formula, symmetry, case, functional, remark, result
AlBPSb, "P3m1, no. 156", "biaxial ε∥ = -1%, (0001) plane", SCAN0, -, theoretical energy band gap 2.0 eV
Al2Hf2Ni3Pd, "P-4m2, no. 115", -, PET-OMat-S (machine-learned potential), without LO-TO splitting, highest optical phonon frequency at Γ 281 cm-1
B2Ba2CdO6, "C2/m, no. 12", -, HSE06, -, average volume per atom 14 Å3/atom
AlCo3Hf2, "Cmmm, no. 65", -, r2SCAN, -, density of states N(E) averaged over approximately EF ± 0.2 eV 0.320 states/eV per atom; DOS spin polarization near EF 81.27 %; largest atomic spin magnetic moment 1.158 μB
osmium tetroxide, "I-42m, no. 121", -, rVV10, -, lowest optical phonon frequency at Γ (imaginary shown as negative) 100.7 cm-1
Ga4HgP4S, "R3m, no. 160", -, PBEsol, -, average volume per atom 21 Å3/atom
NiZrF6, Fm-3m, +0.75% biaxial strain in the (001) plane, PET-OMat-S (machine-learned potential), -, average volume per atom 17 Å3/atom
AuInPdTi, "F-43m, no. 216", -, PET-OMat-S (machine-learned potential), without LO-TO splitting, highest optical phonon frequency at Γ 162 cm-1
WNb5, C2/m, -, SG4, -, average volume per atom 17 Å3/atom
CuPb5Y, "P4/mmm, no. 123", -, HSE06, -, lowest optical phonon frequency at Γ (imaginary shown as negative) 37.00 cm-1
Cu2MnZrTe4, Fmm2, -, SevenNet-0 (machine-learned potential), -, Debye temperature from elastic constants 154.3 K
Mg2Pd, "I4/mmm, no. 139", -, optB86b-vdW, without LO-TO splitting, highest optical phonon frequency at Γ 307 cm-1